DFT results

[PBEsol] Sc3AlO6 (space group R3), neutral F interstitial, 40-atom cell: net spin moment of the cell = 1 μB, largest spin moment on one atom = 0.138 μB
[PBEsol] L11 CuNi(11-20) surface (space group R-3m), 7.4 Å thick: surface energy = 2.45 J/m²
[PBEsol] As4Ga3In2Sb (space group Cm) (remark: without LO-TO splitting): highest zone-center phonon = 257 cm⁻¹
[r2SCAN] C49 TiSi2 (space group Cmcm), (100) surface, 7.1 Å film: density of states within about 0.2 eV of the Fermi level = 0.568 states/eV per atom
[PBEsol] MoSe3Te3W2, two-dimensional crystal: mean distance to the nearest neighbour = 2.582 Å, height between the outermost atoms = 3.715 Å, lattice constant a = 3.377 Å, lattice constant b = 17.52 Å, mean distance from Te to its 3 nearest neighbours = 2.697 Å
[PBE+D3(BJ)] Li3Zn (space group Fm-3m): density of states within about 0.4 eV of the Fermi level = 0.429 states/eV per atom
[PBEsol] CGeSi2(0 1 0) surface (space group Cm), 6.8 Å thick: ionization energy = 5.02 eV
[PET-OMat-S (machine-learned potential)] AlGa(1 0 0) surface (space group Aem2), 9.1 Å thick: surface energy = 0.65 J/m²